PBE gives Li3NO4 in Pnma a heat of formation of -1.26 eV atom⁻¹.